HSE06 predicts that orthorhombic silicon diiodide [Pnma, #62] has a theoretical least direct gap of 1.82 eV.